Simulation summary

Calculations on NbVN$_2$ (space group Pmm2, No. 25) (periodic 2/2 multilayer) with r2SCAN (remark: doubtful) yield a phonon-limited resistivity at 300 K of 50.7 μΩ cm.
Calculations on MgLaPd2 (space group R-3m) with r2SCAN yield a phonon-limited resistivity at 300 K of 17.3 μΩ cm.
With PBEsol, we obtain for C15b ZrCu$_5$ a phonon-limited resistivity at 300 K of 35.8 μΩ cm.
Calculations on ScNiAl (space group P$\bar{6}$2m, No. 189) with r2SCAN yield a phonon-limited resistivity at 300 K of 35.9 μΩ cm.